We ran HSE06 hybrid DFT on H at an interstitial site in amorphous In-Ti oxide (In:Ti = 5:1 at. ratio) (remark: a learned potential made the glass; not checked against measurements; the RPA puts such levels lower in energy; single trapped electrons weren't searched, and may be lower in hybrids) and found that its site-to-site standard deviation of the charge transition level ε(+1/-1) with the -1 state restricted to the hydride is 0.16 eV.